compound; space group; system; functional; remark; surface energy per unit area [J m⁻²]
Co3Ga(0001); #194; 4.0 Å slab; WC; doubtful: it includes the strain energy of another functional's geometry; 2.10
ZrN; P63/mmc; (10-10) surface, 5.5 Å film; PET-OMAD-S (machine-learned potential); -; 2.05